Zr7Sb2N6 in P-3m1
functional: DFT-r2SCAN
mean atomic volume: 15 Å3/atom

Y4Te3S3 in R3m
functional: HSE06+D3
computed E_gap: 0.9 eV